Calculated properties

1. wurtzite Zn0.67Mg0.33O with S on 2.08% of the anion sites, stress-free, one quasi-random Zn32Mg16O47S cell, lowest unconstrained path found for polarization reversal in 48 formula units: r2SCAN (remark: not checked against measurements; its saddle is one of uniform reversal) switching barrier 70.4 meV per formula unit
2. Li and P co-doped wurtzite AlN (4.17% and 4.17% of cation sites, respectively), stress-free, single Al<sub>44</sub>Li<sub>2</sub>P<sub>2</sub>N<sub>48</sub> special quasirandom structure, lowest-barrier path found without constraints for polarization reversal in 48 formula units: r2SCAN (remark: not checked against measurements) switching barrier 83.5 meV per formula unit
3. polar o-ZrO<sub>2</sub> with 6.25% of the cations replaced by La and 1.56% of the O sites left vacant as compensation, (111) film, +2% biaxial strain, one Zr<sub>30</sub>La<sub>2</sub>O<sub>63</sub> SQS, lowest-barrier unconstrained switching path found, 32 f.u.: PBEsol (remark: not checked against measurements) switching barrier 30.1 meV per formula unit
4. wurtzite ZnO doped with Zr (2.08% of cation sites), charge-compensated by cation vacancies (2.08% of cation sites), unstressed, one Zn<sub>46</sub>ZrO<sub>48</sub> SQS, uniform polarity inversion across the flat-layer hexagonal state: PBEsol (remark: not checked against measurements) switching barrier 95.7 meV per formula unit, energy of the reversed state relative to the start, with the dopants left in place 1.1 meV per formula unit, spontaneous polarization (half the charge switched along c) 79.9 μC/cm²
5. Pca2₁ HfO<sub>2</sub> with 6.25% Sn on the cation sites, (111) film, -2% biaxial strain, Hf<sub>30</sub>Sn<sub>2</sub>O<sub>64</sub> SQS cell, homogeneous polarization switching via Pbcm with O crossing the cation planes: LDA (remark: not checked against measurements) switching barrier 140.7 meV per formula unit, energy of the reversed state relative to the start, with the dopants left in place -3.1 meV per formula unit, spontaneous polarization (half the charge switched along c) 66.8 μC/cm²
6. polar o-ZrO<sub>2</sub> with 6.25% of the cations replaced by In and 1.56% of the O sites left vacant as compensation, (111) film, +2% biaxial strain, one Zr<sub>30</sub>In<sub>2</sub>O<sub>63</sub> SQS, lowest-barrier unconstrained switching path found, 32 f.u.: PBEsol (remark: not checked against measurements; its saddle is one of uniform reversal) switching barrier 14.2 meV per formula unit
7. Ca/O co-substituted wurtzite AlN (2.08% of cation sites Ca, 2.08% of anion sites O), stress-free, single Al<sub>47</sub>CaN<sub>47</sub>O special quasirandom structure, lowest-barrier path found without constraints for polarization reversal in 48 formula units: PBEsol (remark: not checked against measurements) switching barrier 84.0 meV per formula unit
8. wurtzite ZnO doped with Ge (4.17% of cation sites), charge-compensated by cation vacancies (4.17% of cation sites), unstressed, one Zn<sub>44</sub>Ge<sub>2</sub>O<sub>48</sub> SQS, uniform polarity inversion across the flat-layer hexagonal state: LDA (remark: not checked against measurements) switching barrier 89.9 meV per formula unit, energy of the reversed state relative to the start, with the dopants left in place 0.0 meV per formula unit, spontaneous polarization (half the charge switched along c) 87.3 μC/cm²
9. polar orthorhombic (Pca21) ZrO<sub>2</sub> with Ca on 6.25% of the cation sites and W on 6.25% of the cation sites, stress-free cell, one SQS of composition Zr<sub>28</sub>Ca<sub>2</sub>W<sub>2</sub>O<sub>64</sub>, uniform +P to -P reversal, polar ↔ spacer layers: HSE06 on r2SCAN+rVV10 geometries (remark: not checked against measurements) switching barrier 23.6 meV per formula unit
10. wurtzite GaN with Zn on 8.33% of the cation sites and Ti on 8.33% of the cation sites, (0001) film at -2% biaxial strain, one quasi-random Ga40Zn4Ti4N48 cell, lowest unconstrained path found for polarization reversal in 48 formula units: HSE06 on r2SCAN+rVV10 geometries (remark: not checked against measurements) switching barrier 106.1 meV per formula unit
11. polar orthorhombic (Pca21) HfO<sub>2</sub> with Y on 6.25% of the cation sites and Ta on 6.25% of the cation sites, ε = 0% (biaxial), (001) film, Hf<sub>28</sub>Y<sub>2</sub>Ta<sub>2</sub>O<sub>64</sub> SQS supercell, uniform P reversal, spacer and polar layers trading places: HSE06 on r2SCAN+rVV10 geometries (remark: not checked against measurements) switching barrier 67.7 meV per formula unit
12. polar orthorhombic (Pca21) HfO<sub>2</sub> with Al on 6.25% of the cation sites and Mo on 3.12% of the cation sites, unstressed, one Hf<sub>29</sub>Al<sub>2</sub>MoO<sub>64</sub> SQS, uniform polarization inversion, polar → tetragonal → reversed polar: r2SCAN+rVV10 (remark: not checked against measurements; the tetragonal structure is distorted) switching barrier 45.8 meV per formula unit, energy of the reversed state relative to the start, with the dopants left in place 10.3 meV per formula unit, spontaneous polarization (half the charge switched along c) 48.4 μC/cm²